DFT results

Q: What does hybrid DFT (HSE06) give for a substitutional barium impurity at the tin site (Ba_Sn) in rutile SnO₂?
A: The distance from the Ba atom to its nearest neighbour, O (charge +2) is 2.30 Å, the displacement of the Ba atom from the lattice site (charge +2) is 0.72 Å, the distance from the Ba atom to its nearest neighbour, O (charge 0) is 2.37 Å, the displacement of the Ba atom from the lattice site (charge 0) is 0.46 Å, the distance from the Ba atom to its nearest neighbour, O (charge -1) is 2.34 Å and the displacement of the Ba atom from the lattice site (charge -1) is 0.49 Å.

Task: estimate the DFT (r2SCAN) result for a substitutional barium impurity at the gallium site (Ba_Ga) in monoclinic Ga₂O₃ (Wyckoff position 4i, 4-fold coordinated by O, average bond length 1.85 Å).
Answer: distance from the Ba atom to its nearest neighbour, O (charge +2) 2.47 Å, displacement of the Ba atom from the lattice site (charge +2) 1.11 Å, distance from the Ba atom to its nearest neighbour, O (charge 0) 2.31 Å, displacement of the Ba atom from the lattice site (charge 0) 0.19 Å, distance from the Ba atom to its nearest neighbour, O (charge -1) 2.32 Å and displacement of the Ba atom from the lattice site (charge -1) 0.20 Å

Q: What does DFT (r2SCAN) give for a substitutional barium impurity at the silicon site (Ba_Si) in sinoite (Si₂ON₂) (remark: this charge state isn't settled)?
A: The distance from the Ba atom to its nearest neighbour, O (charge +3) is 2.34 Å, the displacement of the Ba atom from the lattice site (charge +3) is 2.34 Å, the distance from the Ba atom to its nearest neighbour, O (charge +2) is 2.33 Å, the displacement of the Ba atom from the lattice site (charge +2) is 2.21 Å, the distance from the Ba atom to its nearest neighbour, O (charge +1) is 2.32 Å and the displacement of the Ba atom from the lattice site (charge +1) is 2.41 Å.

Q: What does DFT (r2SCAN) give for a substitutional barium impurity at the indium site (Ba_In) in bixbyite In₂O₃ in No. 206 (Wyckoff 8a site, 6-fold coordinated by O, mean neighbour distance 2.18 Å)?
A: The distance from the Ba atom to its nearest neighbour, O (charge 0) is 2.50 Å, the displacement of the Ba atom from the lattice site (charge 0) is 0.42 Å, the distance from the Ba atom to its nearest neighbour, O (charge -1) is 2.51 Å and the displacement of the Ba atom from the lattice site (charge -1) is 0.51 Å.

Task: estimate the DFT (r2SCAN) result for a substitutional barium impurity at the aluminum site (Ba_Al) in sapphire (Al₂O₃).
Answer: distance from the Ba atom to its nearest neighbour, O (charge 0) 2.20 Å, displacement of the Ba atom from the lattice site (charge 0) 0.60 Å, distance from the Ba atom to its nearest neighbour, O (charge -1) 2.22 Å and displacement of the Ba atom from the lattice site (charge -1) 0.61 Å

Q: What does hybrid DFT (HSE06) give for a substitutional barium impurity at the indium site (Ba_In) in ZnInGaO₄ in No. 160?
A: The distance from the Ba atom to its nearest neighbour, O (charge 0) is 2.41 Å, the displacement of the Ba atom from the lattice site (charge 0) is 0.40 Å, the distance from the Ba atom to its nearest neighbour, O (charge -1) is 2.46 Å and the displacement of the Ba atom from the lattice site (charge -1) is 0.41 Å.

Q: What does DD-RSH-CAM give for a substitutional barium impurity at the zirconium site (Ba_Zr) in ferroelectric orthorhombic ZrO₂ (remark: this charge state isn't settled)?
A: The distance from the Ba atom to its nearest neighbour, O (charge +4) is 2.46 Å, the displacement of the Ba atom from the lattice site (charge +4) is 0.41 Å, the distance from the Ba atom to its nearest neighbour, O (charge +1) is 2.45 Å, the displacement of the Ba atom from the lattice site (charge +1) is 0.39 Å, the distance from the Ba atom to its nearest neighbour, O (charge -1) is 2.36 Å and the displacement of the Ba atom from the lattice site (charge -1) is 0.23 Å.